First-principles data

CoSn2Bi3 (space group P4bm), NSP calculation / r²SCAN+rVV10 / theoretical density 9.84 g/cc / cohesive energy E_c 3.13 eV atom⁻¹ / D(E_F) 0.551 per eV per atom
NiV6Te6 (space group P-62m) / r²SCAN+rVV10 / formation energy -0.47 eV atom⁻¹